formula; space group; method; result
Ga2 Ni4 Ti3; P-3m1; DFT (r2SCAN); "Ti 3d electron count per atom (filled states) 3.0; normalized first moment of the occupied Ti 3d projected density of states about EF -2.29 eV; Ni 3d electron count per atom (filled states) 8.8; normalized first moment of the occupied Ni 3d projected density of states about EF -2.37 eV; Ga 4s electron count per atom (filled states) 1.2; normalized first moment of the occupied Ga 4s projected density of states about EF -7.65 eV"
MnNi2Ir; P4/mmm; DFT (r2SCAN); "Mn 3d electron count per atom (filled states) 5.6; normalized first moment of the occupied Mn 3d projected density of states about EF -2.67 eV; Ni 3d electron count per atom (filled states) 8.8; normalized first moment of the occupied Ni 3d projected density of states about EF -2.07 eV; Ir 5d electron count per atom (filled states) 8.1; normalized first moment of the occupied Ir 5d projected density of states about EF -3.14 eV"
Au1 Pt5 Y6; Cmmm; DFT (r2SCAN); "Y 4d electron count per atom (filled states) 2.1; normalized first moment of the occupied Y 4d projected density of states about EF -3.01 eV; Pt 5d electron count per atom (filled states) 9.0; normalized first moment of the occupied Pt 5d projected density of states about EF -3.48 eV; Au 5d electron count per atom (filled states) 9.6; normalized first moment of the occupied Au 5d projected density of states about EF -5.28 eV"
Au1 Sb1 Sr1; P63/mmc; r²SCAN+rVV10; "Au 5d electron count per atom (filled states) 9.8; normalized first moment of the occupied Au 5d projected density of states about EF -5.34 eV; Sb 5s electron count per atom (filled states) 1.7; normalized first moment of the occupied Sb 5s projected density of states about EF -10.12 eV; Sb 5p electron count per atom (filled states) 4.4; normalized first moment of the occupied Sb 5p projected density of states about EF -3.18 eV"
PbCrPuO6; P-31c; r²SCAN+U; "Pb 6s electron count per atom (filled states) 1.8; centroid of the occupied Pb 6s PDOS (E_VBM = 0) -5.55 eV; Pb 6p electron count per atom (filled states) 0.7; centroid of the occupied Pb 6p PDOS (E_VBM = 0) -3.91 eV; Cr 3d electron count per atom (filled states) 4.1; centroid of the occupied Cr 3d PDOS (E_VBM = 0) -2.41 eV"
Cs1 F6 Fe1 In1; C2; r²SCAN+U; "Cs 5p electron count per atom (filled states) 6.0; centroid of the occupied Cs 5p PDOS (E_VBM = 0) -7.52 eV; Fe 3d electron count per atom (filled states) 6.1; centroid of the occupied Fe 3d PDOS (E_VBM = 0) -3.32 eV; In 5s electron count per atom (filled states) 0.4; centroid of the occupied In 5s PDOS (E_VBM = 0) -7.44 eV"
Er2 Pb1 S4; Pnma; DFT (r2SCAN); "Pb 6s electron count per atom (filled states) 2.0; centroid of the occupied Pb 6s PDOS (E_VBM = 0) -6.67 eV; Pb 6p electron count per atom (filled states) 1.4; Er 5d electron count per atom (filled states) 1.8; S 3p electron count per atom (filled states) 4.8; centroid of the occupied S 3p PDOS (E_VBM = 0) -1.77 eV"
U3Fe4Ge4; Immm; DFT (r2SCAN); "U 6d electron count per atom (filled states) 3.0; normalized first moment of the occupied U 6d projected density of states about EF -2.74 eV; U 5f electron count per atom (filled states) 2.9; normalized first moment of the occupied U 5f projected density of states about EF -0.58 eV; Fe 3d electron count per atom (filled states) 6.7; normalized first moment of the occupied Fe 3d projected density of states about EF -2.54 eV"
Cr5 Mo1 V6; Cmmm; DFT (r2SCAN); "V 3d electron count per atom (filled states) 3.9; normalized first moment of the occupied V 3d projected density of states about EF -1.58 eV; Mo 4d electron count per atom (filled states) 5.5; normalized first moment of the occupied Mo 4d projected density of states about EF -2.14 eV; Cr 3d electron count per atom (filled states) 5.2; normalized first moment of the occupied Cr 3d projected density of states about EF -1.62 eV"
Rh2AgB; R3m; DFT (r2SCAN); "Rh 4d electron count per atom (filled states) 8.3; normalized first moment of the occupied Rh 4d projected density of states about EF -2.67 eV; Ag 4d electron count per atom (filled states) 9.8; normalized first moment of the occupied Ag 4d projected density of states about EF -4.32 eV; B 2p electron count per atom (filled states) 2.2; normalized first moment of the occupied B 2p projected density of states about EF -4.90 eV"
Ag1 Hf1 S1 Se2 Tl1; P21/m; r²SCAN+rVV10; "Se 4p electron count per atom (filled states) 4.6; centroid of the occupied Se 4p PDOS (E_VBM = 0) -2.74 eV; S 3p electron count per atom (filled states) 4.6; centroid of the occupied S 3p PDOS (E_VBM = 0) -3.39 eV"
Co16 Ni13; I-43m; DFT (r2SCAN); "Co 3d electron count per atom (filled states) 7.7; normalized first moment of the occupied Co 3d projected density of states about EF -3.05 eV; Ni 3d electron count per atom (filled states) 8.8; normalized first moment of the occupied Ni 3d projected density of states about EF -2.37 eV"
Cu1 Pt1 Sr2; R3m; r²SCAN+rVV10; "Pt 5d electron count per atom (filled states) 9.5; normalized first moment of the occupied Pt 5d projected density of states about EF -3.12 eV; Cu 3d electron count per atom (filled states) 9.8; normalized first moment of the occupied Cu 3d projected density of states about EF -2.85 eV"
Ca2 Ge1 Rh4 Sn3; P-4m2; DFT (r2SCAN); "Rh 4d electron count per atom (filled states) 8.6; normalized first moment of the occupied Rh 4d projected density of states about EF -2.50 eV; Sn 5s electron count per atom (filled states) 1.4; normalized first moment of the occupied Sn 5s projected density of states about EF -7.95 eV; Sn 5p electron count per atom (filled states) 2.8; normalized first moment of the occupied Sn 5p projected density of states about EF -3.20 eV"
At1 Cu1 Fe1 O6; P42nm; r²SCAN+U; "Cu 3d electron count per atom (filled states) 8.9; normalized first moment of the occupied Cu 3d projected density of states about EF -5.05 eV; Fe 3d electron count per atom (filled states) 5.6; normalized first moment of the occupied Fe 3d projected density of states about EF -6.26 eV; At 6p electron count per atom (filled states) 1.7; normalized first moment of the occupied At 6p projected density of states about EF -6.40 eV"
Ta4Cu3; P6/mmm; DFT (r2SCAN); "Ta 5d electron count per atom (filled states) 4.1; normalized first moment of the occupied Ta 5d projected density of states about EF -2.19 eV; Cu 3d electron count per atom (filled states) 9.6; normalized first moment of the occupied Cu 3d projected density of states about EF -3.41 eV"